alpha-cristobalite SiO2 (space group P41212), (001) surface, 8.5 Å film by LDA => ionization energy 8.17 eV; vs observed: SiO2 (amorphous): ionisation energy 9.4 eV
Sb4Se3S3 (space group Pmn21), sheet, 1 layer by HSE06@PBE (remark: doubtful) => ionization energy 5.68 eV
antifluorite sodium oxide(111) surface, 12.8 Å film by HSE06@PBE => ionization energy 4.35 eV
AlN (space group Fm-3m), (001) surface, 10.1 Å film by rSCAN => ionization energy 5.00 eV; vs observed: AlN (P63mc): ionisation energy 9.5 eV (air-exposed epitaxial film, unchanged after sputter and anneal, synchrotron ARUPS)
CdHgSSe(11-20) surface (space group R3m, no. 160), 6.5 Å film by r2SCAN => ionization energy 5.79 eV
TiPBr, neutral P-on-Ti antisite in a sheet, 36-atom cell by r2SCAN (remark: doubtful) => ionization energy 4.84 eV
ordered HfS₁.₂₅Se₀.₇₅ (space group Cm, no. 8), 2D sheet, 1 layer by HSE06@PBE => ionization energy 6.43 eV
wurtzite mercury telluride(10-10) surface, 12.0 Å film by PBEsol => ionization energy 4.88 eV; vs observed: HgTe (F-43m): ionisation energy 5.5 eV (photoelectric threshold)
GeSi₂N₄(010) surface (space group P2₁/m, no. 11), 4.4 Å film by PBE => ionization energy 5.92 eV
SnGeSi(11-20) surface (space group P3m1, no. 156), 8.3 Å film, hydrogen-capped by optB86b-vdW => ionization energy 4.67 eV
phase V sodium sulfate(001) surface, 15.6 Å film by LDA => ionization energy 7.13 eV
ilmenite CdSnO3 (space group R-3), (11-20) surface, 5.5 Å film by PBE0 => ionization energy 7.92 eV